First-principles data

DFT-r2SCAN predicts that H_i in amorphous InGaZnO$_4$ (charge: -1, geometry: hydroxyl, O–Ga: 1.88 Å, O–Zn: 2.27 Å, H to next O: 1.78 Å) (remark: a learned potential made the glass; this method's wavenumbers just missed their lab check) has an O-H stretching vibration wavenumber without anharmonic correction of 3375 cm^-1, a d(O–H) of 0.983 Å and a Bader charge on H of 0.60 e.

DFT-r2SCAN gives H interstitial in amorphous In-Ga-Zn-O (In:Ga:Zn = 1:1:4) (charge: -1, geometry: hydroxyl, O–Zn: 2.06 Å, O–In: 2.12 Å, H to next O: 2.39 Å) (remark: a learned potential made the glass; this method's wavenumbers just missed their lab check) an O-H stretching vibration wavenumber without anharmonic correction of 3574 cm^-1, a d(O–H) of 0.971 Å and a Bader charge on H of 0.54 e.